{"compound": "ordered Hf0.75Zr0.25SnS2Se2", "system": "2D sheet", "method": "PBE", "alloy formation energy referenced to the corresponding HfSnS2Se2 and ZrSnS2Se2 sheets [meV atom⁻¹]": -0.018}